Calculated properties

CoGaMoRh5 in Pmmm, No. 47 by PBEsol+SOC (remark: doubtful: it includes the strain energy of another functional's geometry) → excess enthalpy over a mechanical mixture of P4/mmm MoRh6Ga and P4/mmm MoCo6Ga 9.553 meV/atom